r²SCAN+D3(BJ) run on C5H4N2O3S2 (P-1, No. 2), -2.4% biaxial strain in the (001) plane finished: longest center-to-vertex distance in the S coordination polyhedron = 1.755 Å